Calculated properties

Calculations on VMoSSeTe$_2$ [P3m1] (at 1 GPa) with PBE+D3(BJ) yield a mean density of states in a window of roughly ±0.4 eV centred on E$_F$ of 0.350 states/eV per atom, a spin polarization around the Fermi energy of -23.91 % and a maximum spin magnetic moment on a single atom of 0.678 Bohr magnetons.